Calculated properties

[PBEsol+D3] In2Ga2BAs5 (C2) (remark: doubtful: it includes the strain energy of another functional's geometry): ΔE relative to the I-4m2 configuration = -0.160 meV atom⁻¹
[GGA-PBEsol] MgZn2S3 (C222): ΔE relative to the I-4m2 configuration = 0.907 meV atom⁻¹
[PET-OMAD-S (machine-learned potential)] GeSc2S4 (Fmmm): ΔE relative to the I-4m2 configuration = 31.25 meV atom⁻¹
[GAM] CrHfCN (P21/c) (remark: doubtful: it includes the strain energy of another functional's geometry): ΔE relative to the I-4m2 configuration = -4.920 meV atom⁻¹
[LDA] Sn3GeSi2 (C222) (remark: doubtful: it includes the strain energy of another functional's geometry): ΔE relative to the I-4m2 configuration = -0.120 meV atom⁻¹
[GGA-PBEsol] Pb4SSe2Te (Cccm): ΔE relative to the I-4m2 configuration = -9.391 meV atom⁻¹
[HSE] LaPdPtGe2 (F222), ordered variant in F222 (remark: doubtful: it includes the strain energy of another functional's geometry): ΔE relative to the I-4m2 configuration = 2.573 meV atom⁻¹
[r²SCAN-L] CaFeRhP2 (F222), F222 order (remark: doubtful: it includes the strain energy of another functional's geometry): ΔE relative to the I-4m2 configuration = -30.16 meV atom⁻¹
[HSE] SrCuMnGe2 (F222), F222 order (remark: not the ground state; doubtful: it includes the strain energy of another functional's geometry): ΔE relative to the I-4m2 configuration = 50.21 meV atom⁻¹
[HSE] CsLiCdSe2 (Cm): ΔE relative to the I-4m2 configuration = 19.42 meV atom⁻¹
[SCAN+rVV10] SrMgZnSi2 (P4/nmm) (remark: doubtful: it includes the strain energy of another functional's geometry): ΔE relative to the I-4m2 configuration = -12.26 meV atom⁻¹